When F migration by the interstitial mechanism in TaN (P-62m) (on the way F takes a site of N and pushes that atom out, in the fastest direction, along [001]) is calculated with r2SCAN+rVV10 + harmonic transition-state theory on rescaled r2SCAN geometries and vibrations (remark: not checked against measurements; a lower path may have been missed), the log10 of the diffusion coefficient in m²/s at 100 °C is -67.8, the log10 of the diffusion coefficient in m²/s at 400 °C is -40.2, the log10 of the diffusion coefficient in m²/s at 800 °C is -27.4, the activation energy for diffusion from the Arrhenius slope at 400 °C is 4.59 eV and the log10 D0 (D0 in m²/s, T = 400 °C) is -5.8.
We ran PBEsol + harmonic transition-state theory on rescaled r2SCAN geometries and vibrations on interstitial N (N_i) diffusion in iridium (Ir) (Fm-3m, no. 225) (remark: the same calculation in r2SCAN missed its lab check on diffusivities) and found that its log10 of the diffusion coefficient in m²/s at 100 °C is -35.3, its log10 of the diffusion coefficient in m²/s at 400 °C is -22.3, its log10 of the diffusion coefficient in m²/s at 800 °C is -16.3, its activation energy for diffusion from the Arrhenius slope at 400 °C is 2.16 eV and its log10 D0 (D0 in m²/s, T = 400 °C) is -6.1.